Simulation summary

## TlMnVCl₆ (thallium manganese vanadium chloride) (P312), (11-20) surface, t_film = 6.3 Å
r2SCAN meta-GGA results
VBM depth below vacuum: 6.4 eV

## KCaBrI2 (P21/m), (010) surface, 6.9 Å film
HSE03 results
VBM depth below vacuum: 6.6 eV

## (100)-oriented ScAsTe surface (P4/nmm), t_film = 3.9 Å
HSE06 hybrid DFT results
VBM depth below vacuum: 5.5 eV

## (11-20)-oriented CdAlAsSe surface (R3m), t_film = 6.2 Å
LAK results
VBM depth below vacuum: 5.6 eV

## NbSe₂Br₂ (C2/m), ultrathin sheet, 2 monolayers
HSE06+D3 results
VBM depth below vacuum: 5.8 eV

## Mn2GeBr6 (C2/m), sheet, 2 layers
vdW-DF-C09 results
VBM depth below vacuum: 6.0 eV

## (100)-oriented GaAlBAs₃ surface (Imm2), t_film = 9.4 Å
HSE06 hybrid DFT results
VBM depth below vacuum: 5.1 eV

## Ga₆Se₅S, ultrathin sheet
r²SCAN+D3(BJ)-ATM results
remark: doubtful
VBM depth below vacuum: 6.1 eV